CuSnO2 in P4mm | LDA+U (remark: doubtful) | density of states within about 0.2 eV of the Fermi level 0.432 states/eV per atom | mean Fermi velocity 3.296 10⁵ m/s
HfZrN in Pmn21 | r2SCAN+SOC | density of states within about 0.2 eV of the Fermi level 0.417 states/eV per atom
MgCuAs in P4/nmm | RPBE | density of states within about 0.2 eV of the Fermi level 0.060 states/eV per atom
CuAl2-type Zr2Rh, (101)-oriented surface, 6.3 Å film | WC | density of states within about 0.2 eV of the Fermi level 1.358 states/eV per atom
Sc3Al, thin (111)-oriented layer, about 10 Å thick, with Mg for the outermost Sc | GGA-PBEsol | density of states within about 0.2 eV of the Fermi level 1.010 states/eV per atom
dicalcium nitride in R-3m, (11-20)-oriented surface, 9.0 Å film | GGA-PBE | density of states within about 0.2 eV of the Fermi level 0.344 states/eV per atom
NbWSe4 in Cm | vdW-DF-cx | density of states within about 0.2 eV of the Fermi level 0.500 states/eV per atom
Li2AgPb, thin (110)-oriented layer, about 9 Å thick, with Sb for the outermost Pb | GGA-PBE | density of states within about 0.2 eV of the Fermi level 0.267 states/eV per atom
Pb3GeSn2 in Imm2, (010)-oriented surface, 20.9 Å film | GGA-PBEsol | density of states within about 0.2 eV of the Fermi level 0.281 states/eV per atom
C40 tantalum disilicide in P6222, (0001)-oriented surface, 13.2 Å film | GGA-PBE | density of states within about 0.2 eV of the Fermi level 0.656 states/eV per atom
Mo2Cr in I4/mmm, (110) surface, 6.5 Å film | WC (remark: doubtful) | density of states within about 0.2 eV of the Fermi level 1.098 states/eV per atom
MnFeNi in I4mm | r2SCAN+rVV10 (remark: not the ground state) | density of states within about 0.2 eV of the Fermi level 0.559 states/eV per atom | mean Fermi velocity 4.471 10⁵ m/s | spin polarisation near the Fermi level -31.71 % | largest spin moment on one atom 3.242 μB